Calculated properties

compound  symmetry  functional  atomic volume [Å³ per atom]
tetragonal InAgO  P4/mmm  DFT (PBEsol)  17.0